Calculations on a Hf atom (bonded to 4 O, and to Mo of the surface) of intact adsorbed Hf(OEt)4 on uncovered (110) face of molybdenum (coverage 0.65 per nm²) with r2SCAN on r2SCAN+rVV10 geometries yield a Bader charge of Hf (ground state) of 2.15 e, a Bader charge of Hf (with the core hole, counting its charge) of 1.83 e and an adsorbate's gain of Bader electrons with the core hole (which overstates the charge transfer) of 1.15. With ωB97X-D3(BJ), we obtain for gaseous As(NEt2)2(OH)⁺ (doublet, cation of: bis(diethylamino)(hydroxy)arsine) a shortest As-N distance (center to ligand) of 1.772 Å, a longest As-N distance (center to ligand) of 2.008 Å, a As-O distance of 1.767 Å, a N-As-N angle of 97 degrees, a smallest N-As-O angle of 89 degrees and a largest N-As-O angle of 100 degrees. With optB86b-vdW on r2SCAN geometries, we obtain for a Be-for-Ta substitution (BeTa) in tantalum(III) nitride in P-6m2 (remark: not checked against measurements) a solution energy (against bulk Be and bulk Ta) of 3.43 eV. Calculations on a shorted capacitor of polar (Pca21) HfO2 (001) between Mo(110) electrodes (8 cation planes thick, bcc Mo strained to fit the film, abrupt single-domain model, polarization counted from cubic fluorite, with 1/2 O removed for each outermost cation at its top interface, polarized toward the top interface) with PBEsol with a finer k-mesh on r2SCAN+rVV10 geometries (remark: not checked against measurements; includes any change in the interface's reconstruction) yield an energy change from the stoichiometric interface (relative to O2 at 0 K, uncorrected) of 4.64 eV per O removed. Calculations on Zn2SnO4 (P4122) with W on 12.5% of the Zn sites (3.1×10²¹ cm⁻³) (periodic array of neutral dopants, site beside 6 O, at the undoped r2SCAN lattice, site symmetry 2, no spin-orbit coupling) with r2SCAN (remark: not checked against measurements; one dopant per cell can't show mixed charge states) yield a number of free electrons per dopant of 1. With r2SCAN with semicore states, we obtain for an O atom (bonded to 1 In and 2 Ga at 1.80 to 2.20 Å) in amorphous oxide with a metal composition of In:Ga:Zn = 2:3:1 (defect-free, quenched sample 8) (remark: such values missed their lab check; a learned potential made the glass) a quadrupole coupling C_Q of ¹⁷O of 5.39 MHz. With r2SCAN, we obtain for GaAs:Ca (F-43m, N_Ca = 3.4×10²⁰ cm⁻³, 1.56% of Ga sites) (periodic array of neutral dopants, at the undoped r2SCAN lattice, site symmetry -43m) (remark: not checked against measurements) a mean nearest-neighbor distance of Ca of 2.724 Å, a displacement of Ca from the lattice site of 0.00 Å and a mean nearest-neighbor distance of the replaced atom in the undoped host of 2.454 Å. Calculations on AlH(N(CH3)3) adsorbed on Al-terminated Ni2Al3(10-11) with RPBE//rev-vdW-DF2 (remark: the same calculation in rev-vdW-DF2 missed its lab check) yield a formation energy (against Al(s), CH4(g), NH3(g) and H2(g)) of 2.58 eV. With rev-vdW-DF2, we obtain for the reaction AlH(CH3)2* → Al(CH3)2* + H* on Al-terminated RuAl(100) precovered with 11.2 CO per nm² (1.07 nm² cell) (remark: this method missed its lab check on clean surfaces' barriers; the surface itself rearranges; the layer rearranges into a higher form than its reference, and a lower one may exist; it binds differently on the clean surface) an energy of the transition state less that on the clean surface, both relative to the gas of 2.04 eV. Calculations on subsurface N migration toward the (100) surface of Rh (the most weakly bound atom of an adsorbed layer of 5.2 N atoms/nm² (3 per cell), with the others left on the surface, from its most stable site up to 2.15 Å deep to that on the surface) with r2SCAN+rVV10 + harmonic transition-state theory on rescaled rev-vdW-DF2 geometries and vibrations (remark: not checked against measurements) yield a log10 of the rate constant in s⁻¹ (200 °C) of 11.9, a log10 of the rate constant in s⁻¹ (300 °C) of 12.1 and a log10 of the rate constant in s⁻¹ (400 °C) of 12.3. With rev-vdW-DF2, we obtain for an ordered monolayer of the carboxylic acid C7H5F9O2 (R-COOH → RCOO* + H*, R = 1H,1H,2H,2H-perfluorohexyl, H* on a surface anion) on bare monoclinic ZrO2(-111) (2.25 molecules per nm², 1 per cell) (remark: not checked against measurements) a reaction energy per molecule (from the uncoated surface and the gas, negative if favourable) of -2.76 eV and a reaction energy per area (from the uncoated surface and the gas, negative if favourable) of -6.2 eV/nm². With HSE06 ΔSCF on r2SCAN+rVV10 geometries, we obtain for a surface Ge atom (bonded to 3 Ge, and to I of the adsorbate; 0.6 Å below the adsorbate-free surface's top heavy atom; one of 3 alike) beside intact adsorbed HfI4 on clean Ge(100)-p(2×2) with buckled dimers (coverage 0.78 per nm²) (remark: its lab check passed, but had no case like this; a 3p hole stands in for the 3d one) a core-level Ge 3d5/2 binding energy (from the vacuum level of the adsorbate-free surface, calibrated to one measured line) of 34.18 eV and a core-level Ge 3d5/2 binding-energy shift (relative to the substrate's own line) of 0.36 eV. Calculations on a C-for-Si substitution next to the O vacancy (CSi–VO) in alpha-quartz silicon(IV) oxide (net spin 0 μB at charge 0 and 1 μB at charge -1, in a metastable form at charge -1) with HSE06 (remark: from an extrapolated curve; such values missed their lab check) yield a relaxation energy (charge -1, from the geometry of charge 0) of 1.95 eV and a Huang Rhys factor (charge -1, from the geometry of charge 0) of 66. Calculations on a Sr-for-Al substitution (SrAl) in Al<sub>3</sub>InAs<sub>4</sub> in P-43m (an ordered alloy) with r2SCAN yield a Bader charge of the Sr atom (defect charge -1) of 1.41 e. Calculations on a vanadium-for-Al substitution in AlSc in Pm-3m with RPBE on r2SCAN geometries (remark: not checked against measurements) yield a solution energy (against bulk V and bulk Al) of 0.59 eV. Calculations on the pre-reactive complex for gas-phase ligand exchange between ScBr<sub>3</sub> and Ga(CH<sub>3</sub>)<sub>3</sub> to form Sc(CH<sub>3</sub>)Br<sub>2</sub> and Ga(CH<sub>3</sub>)<sub>2</sub>Br (singlet) with ωB97X-D3(BJ) yield a Ga-Br distance (bond that the reaction forms) of 5.42 Å and a Ga-Br Mayer bond order (bond that the reaction forms) of 0.00. Calculations on interstitial Si near the interface of SiO2 on Si(001) (model 3) (5.4 Å into the Si from interface 1, bonded to 4 Si at charge +2, bonded to 4 Si at charge -1, Fermi level at the VBM of Si, against Si) with HSE06 (remark: one site in one model; the defect moves or rebonds away from this site; not checked against measurements) yield a formation energy (charge 0) of 4.00 eV and a formation energy (charge -1) of 5.24 eV. With r2SCAN on r2SCAN+rVV10 geometries, we obtain for a Hf atom (bonded to 4 N, and to F of the surface) of intact adsorbed Hf(NMe2)4 on amorphous HfO2 with 6.7 F per nm² (coverage 0.84 per nm²) (remark: one small patch, and a learned potential made the glass; the surface is metastable, as it has a lower form) a Bader charge of Hf (ground state) of 2.38 e, a Bader charge of Hf (with the core hole, counting its charge) of 2.38 e and an adsorbate's gain of Bader electrons with the core hole (which overstates the charge transfer) of 0.14. With HSE06, we obtain for a Rh-for-Mg substitution (RhMg) in magnesium monoxide in Fm-3m (charge 0, spin 1/2, about D4h symmetry, nucleus: Mg with 6 O at 1.98 to 2.12 Å, 4.26 Å from the atom with the most spin, mean of 2 alike) a quadrupole coupling eQVzz/h of ²⁵Mg of -6.69 MHz, a field-gradient asymmetry η of 0.00, a net spin on the atom (in its Voronoi cell) of 0.008 electrons, a net s spin on the atom (in its PAW sphere) of 0.002 electrons, a net p spin on the atom (in its PAW sphere) of 0.002 electrons and a net d spin on the atom (in its PAW sphere) of 0.001 electrons. Calculations on Ga_Mg-doped MgZnO<sub>2</sub> (Pmc2_1, 3.12% of Mg sites, 6.6×10^20 cm^-3) (ordered alloy, periodic array of neutral dopants, at the undoped r2SCAN lattice, no spin-orbit coupling) with TASK on r2SCAN geometries (remark: the same calculation in HSE06 missed its lab check) yield a Fermi level above the valence band edge of 4.314 eV, a rise of the absorption edge of 0.541 eV, an optical effective mass of the electrons of 0.462 m_e and a unscreened plasma energy of 1.41 eV. Calculations on the reaction Al(iPr-amd)I2* → AlI2* + iPr-amd* on Al/Cu-terminated θ-CuAl2(101) (iPr-amd: N,N'-diisopropylacetamidinate) with harmonic transition-state theory on optB88-vdW//rev-vdW-DF2 (remark: the same calculation in rev-vdW-DF2 missed its lab check on barriers) yield a log10 of the forward rate constant in s⁻¹ (200 °C) of 10.1, a log10 of the forward rate constant in s⁻¹ (300 °C) of 10.6, a log10 of the forward rate constant in s⁻¹ (400 °C) of 11.0, a log10 of the backward rate constant in s⁻¹ (300 °C, per site at unit coverages) of 10.7 and a log10 of the reaction probability per collision from the gas (300 °C) of 0.0. With RPBE on r2SCAN geometries, we obtain for Na migration by the vacancy mechanism in Ta2C in P-3m1 (on Ta's site, paired with a vacancy of Ta) (remark: not checked against measurements) a solute-vacancy binding energy (positive if they attract) of 1.38 eV. Calculations on near-interface regular Al–O bond, a-Al<sub>2</sub>O<sub>3</sub> on a-SiO<sub>2</sub> (0.6 Å into the amorphous Al2O3 from interface 1, total charge 0, reaction: among the atoms of Al-O + HF, a step that breaks Al-O, Al-O, Al-F and O-H and forms Al-F, Al-F, O-H and O-H) with HISS + transition-state theory with a kT/h prefactor (remark: one path at one site in one model; a more direct path may be much lower; not checked against measurements) yield a log10 of the zero-point-corrected forward rate per second (at 125 °C) of -19.9, a log10 of the zero-point-corrected forward rate per second (at 400 °C) of -6.2, a log10 of the zero-point-corrected reverse rate per second (at 125 °C) of -15.9 and a log10 of the zero-point-corrected reverse rate per second (at 400 °C) of -3.9. Calculations on the reaction of the SiGe model cluster Si(GeH<sub>3</sub>)<sub>3</sub>-GeH<sub>3</sub> with HF<sub>2</sub>⁻ and NH<sub>4</sub>⁺ in water that breaks the Si–Ge bond (3 further explicit waters, etchant at 1 mol/L, its parts already together, direct path with no adduct) with ωB97M-V/C-PCM//B3LYP-D4 (remark: this method missed its lab check; ωB97M-V's barriers for Ge and SiGe are far above those from measured etch rates) yield a Gibbs energy barrier at 25 °C (largest rise from the reactants or any minimum reached first) of 122.5 kJ/mol and a log10 of the Eyring rate per bond in s⁻¹ (25 °C, 1 mol/L of preassociated etchant) of -8.7.